1. TiNi6Pb in P4/mmm: DFT (PBEsol) C33 261.5 GPa, C44 101.9 GPa, polycrystalline Poisson's ratio ν (Hill average) 0.304, longitudinal acoustic velocity (polycrystalline average) 5.413 km s⁻¹, vt (polycrystal) 2.873 km s⁻¹, Debye temperature derived from elastic moduli 415.1 K
2. MnFe5GeGa in Amm2, +1.5% uniaxial deformation along [010], cell otherwise fixed: hybrid DFT (HSE06) magnetic moment per atom 2.34 μB per atom
3. Tl4CdHgSi2Se8 in P-42m: MVS CBM effective mass 0.43 m0
4. C11H15AgCl2N2O2 in P1: HSE06+D3(BJ) (remark: doubtful) CBM effective mass 5.23 m0
5. intermetallic Co3Rh5 in P4/mmm, same cell size and shape as Co3Pd5: DFT (r2SCAN) mean density of states in a window of roughly ±0.2 eV centred on EF 0.978 states/eV per atom, degree of spin polarisation around EF -44.38 %, maximum spin magnetic moment on a single atom 2.267 μ_B
6. vanadium gallium carbide V2GaC in P63/mmc, biaxial ε∥ = +2%, (0001) plane: HSE12 theoretical energy gap 0.00 eV
7. h-BN in P63/mmc, +1% uniaxial strain along [1-100]: non-SCC DFTB+LJ (tight binding) (remark: doubtful) reciprocal of the direction-averaged inverse hole effective mass 0.951 m0
8. Zn6STe5 in P3m1, biaxial ε∥ = -1.5%, (10-10) plane: DFT (PBEsol) energy relative to the unstrained structure 3.890 meV per atom, mean in-plane normal stress in the tension-positive convention -1.497 GPa
9. MgLaNi2Al2 in P-3m1, on the lattice of MgLaNi2Ga2: MVS mean density of states in a window of roughly ±0.2 eV centred on EF 0.619 states/eV per atom
10. Sc2PtCu2 in I4/mmm: HISS mean density of states in a window of roughly ±0.2 eV centred on EF 0.330 states/eV per atom
11. NbWCN in Pm, biaxial ε∥ = -1%, (001) plane: DFT (PBEsol) volume 12.5 Å³ per atom
12. zirconium titanium nitride ZrTi4N5 in I4/mmm: DFT (PBEsol) mean density of states in a window of roughly ±0.2 eV centred on EF 0.409 states/eV per atom, polycrystalline shear modulus in the Voigt-Reuss-Hill approximation 184.3 GPa, Hill-averaged Young's modulus 455.0 GPa, C11 519.4 GPa, C12 220.7 GPa, C13 124.9 GPa
13. Ca2LaPt2PdPb3 in Amm2: DFT (PBEsol) ρ 10.61 g cm⁻³, mean NN distance 2.929 Å, lattice parameter a 4.050 Å, b-axis length 13.21 Å, c lattice constant 7.822 Å
14. Pb3GeO5 in P-43m: hybrid DFT (HSE06) CBM effective mass 0.24 m0
15. C8H6Se2 in P21/c, under 1.5 GPa: HSE06+D3(BJ) lowest ω_opt(Γ) (< 0 if imaginary) 41.29 cm-1
16. Pt5Se6Te4 in P-3m1: r²SCAN+D3(BJ) formation energy -0.41 eV atom⁻¹